Simulation summary

| compound | symmetry | case | theory | remark | result |
|---|---|---|---|---|---|
| SrNi4Sn2 | I4/mcm, No. 140 | - | SevenNet-l3i5 (machine-learned potential) | - | ΔEf -0.33 eV per atom |
| PtAgBi2O6 | R3, No. 146 | - | DFT-PBEsol | - | unit cell dimension a 5.755 angstrom; lattice constant c 15.14 angstrom |
| TiSe2 | Fd-3m | (001) surface, 12.6 Å film | hybrid DFT (HSE06) | - | ionization energy 5.71 eV |
| NbMo5 | C2/m, No. 12 | - | DFT-PBEsol | - | calculated VBM–CBM gap 0.00 eV |
| Ca2CoSn8 | P4/mmm, No. 123 | neutral tin-on-calcium antisite, 33-atom cell, from the pure elements | DFT-PBEsol | - | energy of formation 2.11 eV |
| Y6ZnTe3S2 | C2/m, No. 12 | selenium replacing sulfur, 1 in 6 | DFT (LDA) | doubtful: it includes the strain energy of another functional's geometry | substitution energy E_sub 0.66 eV |
| Y3LuZn4P4O4 | Pm, No. 6 | - | vdW-DF2 | doubtful: it includes the strain energy of another functional's geometry | ΔEf -2.00 eV per atom |
| Cd2Zn3S3Se2 | Cm, No. 8 | neutral sulfur monovacancy (next to 4 Zn), 30-atom cell, from the pure elements | GAM | doubtful: it includes the strain energy of another functional's geometry | energy of formation 3.10 eV |